{"compound": "molybdenum monophosphide (MoP)", "space_group": "P3m1", "system": "neutral V_P, 36-atom simulation cell, +1.2% equibiaxial strain parallel to (0001)", "method": "PBEsol", "average outward displacement of the defect's nearest neighbors [angstrom]": 0.013, "max. displacement of host atoms [angstrom]": 0.061}
{"compound": "GaAl3As4", "space_group": "P1", "system": "neutral Al vacancy (site 3 of 3), 32-atom cell", "method": "PBEsol", "average outward displacement of the defect's nearest neighbors [angstrom]": -0.254, "max. displacement of host atoms [angstrom]": 0.276}
{"compound": "Ag2CuAl3", "space_group": "P3m1", "system": "neutral Cu_Al (next to 3 Ag and 9 Al), supercell of 24 atoms", "method": "PBE", "average outward displacement of the defect's nearest neighbors [angstrom]": -0.018, "max. displacement of host atoms [angstrom]": 0.043}
{"compound": "YSc2AlN4", "space_group": "P2/m", "system": "neutral V_N (next to 1 Al, 3 Sc and 2 Y), supercell of 32 atoms", "method": "r2SCAN", "average outward displacement of the defect's nearest neighbors [angstrom]": 0.068, "max. displacement of host atoms [angstrom]": 0.172}
{"compound": "InLiO", "space_group": "Cmmm", "system": "neutral V_Li, 24-atom supercell, -0.8% in-plane biaxial strain, (110)-oriented in the ordered crystal's frame", "method": "LDA", "average outward displacement of the defect's nearest neighbors [angstrom]": 0.134, "max. displacement of host atoms [angstrom]": 0.409}
{"compound": "HfZrW4", "space_group": "F-43m", "system": "neutral Zr_Hf, supercell of 24 atoms", "method": "PBE", "average outward displacement of the defect's nearest neighbors [angstrom]": 0.004, "max. displacement of host atoms [angstrom]": 0.005}
{"compound": "HfTi3N4", "space_group": "R-3m", "system": "neutral Hf vacancy, 32-atom cell", "method": "r2SCAN", "average outward displacement of the defect's nearest neighbors [angstrom]": 0.070, "max. displacement of host atoms [angstrom]": 0.089}
{"compound": "InGa2N3", "space_group": "P3m1", "system": "neutral V_Ga (site 4 of 4), supercell of 36 atoms", "method": "PBE", "average outward displacement of the defect's nearest neighbors [angstrom]": 0.328, "max. displacement of host atoms [angstrom]": 0.359}
{"compound": "Li3Au", "space_group": "Fm-3m", "system": "neutral Au_Li (next to 8 Li), supercell of 32 atoms", "method": "PBEsol", "average outward displacement of the defect's nearest neighbors [angstrom]": -0.061, "max. displacement of host atoms [angstrom]": 0.061}
{"compound": "HfNbO4", "space_group": "P-4m2", "system": "neutral V_Nb, supercell of 24 atoms", "method": "PBE", "average outward displacement of the defect's nearest neighbors [angstrom]": 0.425, "max. displacement of host atoms [angstrom]": 0.425}
{"compound": "TiMoSi4", "space_group": "P2/c", "system": "neutral V_Mo, supercell of 24 atoms", "method": "r2SCAN", "remark": "doubtful: the result may have an error that comes from the set-up or the analysis", "average outward displacement of the defect's nearest neighbors [angstrom]": -0.037}
{"compound": "hafnium titanate (HfTiO4)", "space_group": "C2/m", "system": "neutral V_O (site 1 of 4), supercell of 36 atoms", "method": "PBE", "average outward displacement of the defect's nearest neighbors [angstrom]": 0.002, "max. displacement of host atoms [angstrom]": 0.183}
{"compound": "YRu3B2", "space_group": "P6/mmm", "system": "neutral V_Ru, supercell of 36 atoms", "method": "PBEsol", "average outward displacement of the defect's nearest neighbors [angstrom]": 0.003, "max. displacement of host atoms [angstrom]": 0.105}
{"compound": "Ti4Pt3NiSi8", "space_group": "Pm", "system": "neutral V_Si (next to 4 Pt and 2 Ti), supercell of 32 atoms", "method": "PBE", "average outward displacement of the defect's nearest neighbors [angstrom]": 0.033, "max. displacement of host atoms [angstrom]": 0.395}
{"compound": "CdHgZnSe3", "space_group": "Imm2", "system": "neutral V_Hg, supercell of 30 atoms", "method": "PBEsol", "average outward displacement of the defect's nearest neighbors [angstrom]": -0.269, "max. displacement of host atoms [angstrom]": 0.329}
{"compound": "In4P3Sb", "space_group": "I-42m", "system": "neutral V_P (site 2 of 2), supercell of 32 atoms", "method": "PBEsol", "average outward displacement of the defect's nearest neighbors [angstrom]": -0.137, "max. displacement of host atoms [angstrom]": 0.798}
{"compound": "GaAl2N3", "space_group": "P3m1", "system": "neutral Al-on-Ga antisite (site 1 of 2), 48-atom cell", "method": "PBEsol", "average outward displacement of the defect's nearest neighbors [angstrom]": -0.043, "max. displacement of host atoms [angstrom]": 0.055}
{"compound": "rutile manganese(IV) oxide", "system": "neutral V_O, supercell of 24 atoms", "method": "PBEsol", "average outward displacement of the defect's nearest neighbors [angstrom]": 0.088, "max. displacement of host atoms [angstrom]": 0.146}
{"compound": "CdZnSSe", "space_group": "P3m1", "system": "neutral V_Se (next to 3 Cd and 1 Zn), supercell of 32 atoms", "method": "PBE", "average outward displacement of the defect's nearest neighbors [angstrom]": -0.291, "max. displacement of host atoms [angstrom]": 0.554}
{"compound": "Cd4TeSe3", "space_group": "P-43m", "system": "neutral Te-on-Cd antisite, 32-atom cell", "method": "PBEsol", "average outward displacement of the defect's nearest neighbors [angstrom]": 0.135, "max. displacement of host atoms [angstrom]": 0.246}
{"compound": "SnGeSi14", "space_group": "Cm", "system": "neutral V_Si (site 10 of 10), supercell of 32 atoms", "method": "PBEsol", "average outward displacement of the defect's nearest neighbors [angstrom]": -0.345, "max. displacement of host atoms [angstrom]": 1.084}
{"compound": "dicopper oxide (Cu2O)", "space_group": "P42/nnm", "system": "neutral V_Cu, 24-atom simulation cell, +0.8% equibiaxial strain parallel to (001)", "method": "PBEsol", "average outward displacement of the defect's nearest neighbors [angstrom]": -0.147, "max. displacement of host atoms [angstrom]": 0.148}
{"compound": "Na6AsPSe8", "space_group": "P-4", "system": "neutral Na vacancy (site 1 of 4), 32-atom cell", "method": "PBEsol", "average outward displacement of the defect's nearest neighbors [angstrom]": -0.101, "max. displacement of host atoms [angstrom]": 0.454}
{"compound": "MnP-type platinum monosilicide", "system": "neutral Si_Pt, supercell of 32 atoms", "method": "PBEsol", "average outward displacement of the defect's nearest neighbors [angstrom]": 0.015, "max. displacement of host atoms [angstrom]": 0.210}